DFT results

r²SCAN gives the scandium tin telluride Sc2SnTe in C2/m a D(E) averaged from about 0.4 eV below to about 0.4 eV above E_F of 0.245 states/eV per atom and a highest phonon frequency at q = 0 for the cell used in the calculation of 220.7 cm^-1.
PET-OMAD-S (machine-learned potential) predicts that PtSeTe in P3m1 (remark: doubtful: it relaxed to a cell whose proportions differ from the given one's by over 8%) has a volume of 22.0 Å3/atom.
HSE06 predicts that intermetallic MnOsAl in P4/nmm (+2% [100] uniaxial strain) has a lowest optical phonon frequency at Γ (imaginary shown as negative) of 126.1 cm^-1.
Stillinger-Weber (force field) gives Hg4Se2Te3Zn in R3m a lowest optical phonon frequency at Γ (imaginary shown as negative) of 23.91 cm^-1.
PBEsol predicts that the calcium selenide Ca2Se3 in I4_1md has a volume of 23.7 Å3/atom.
MACE-MPA-0 (machine-learned potential) predicts that the barium zirconium titanium nitride Ba2ZrTiN4 in P4mm ((001) biaxial strain, ε = -1.2%) has a lowest optical phonon frequency at Γ (imaginary shown as negative) of 75.90 cm^-1.
HSE06 predicts that ZrGe2 in Fddd (on the lattice of TaGe2) has a D(E) averaged from about 0.2 eV below to about 0.2 eV above E_F of 0.247 states/eV per atom.
PBEsol+U gives the magnesium mercury zinc sulfide Mg2Hg2ZnS5 in R3m a computed bandgap energy of 0.51 eV.
HSE06 predicts that the titanium germanide Ti2Ge in I4/mcm (lattice parameters set to Hf2Ge values) has a D(E) averaged from about 0.2 eV below to about 0.2 eV above E_F of 0.461 states/eV per atom.
r²SCAN predicts that OS7Sn4 in P1 has a v_t (polycrystal) of 1.655 km/s and a Debye temperature from elastic constants of 180.7 K.
PBEsol+D3(BJ) predicts that SC16 GaAs in Pa-3 (+0.75% biaxial strain in the (111) plane) has an energy difference ΔE with respect to the unstrained lattice of 1.018 meV per atom and an average in-plane normal stress (+ tensile, − compressive) of 1.098 GPa.
HSE06 predicts that Ba2ScO3F in P4/nmm (-2.4% uniaxial strain along [001], other dimensions held) has a lowest optical phonon frequency at Γ (imaginary shown as negative) of 45.65 cm^-1.